We ran HSE06 on Rb2CaCl2Br2 (space group I4/mmm) and found that its ΔEf is -2.21 eV/atom.
We ran rev-vdW-DF2 on rock salt lead(II) selenide (space group Fm-3m) (under biaxial strain of +1% in the (110) plane, other dimensions fixed) (remark: without LO-TO splitting) and found that its highest phonon wavenumber at q = 0 (without LO–TO splitting) is 43 cm⁻¹. Measurements on unstrained PbSe (Fm-3m) find a zone-centre TO phonon of 5.4 meV, or 43.6 cm⁻¹ (far-infrared reflection).
We ran PET-MAD-S 1.6 (machine-learned potential) on SrLaAg2Sb2 (space group P-3m1) and found that its ΔEf is -0.84 eV/atom.
When Cd2SnGeP4 (space group I-4) (+2.4% biaxial strain in the (100) plane) is calculated with OFR2, the calculated minimum direct band gap is 0.571 eV.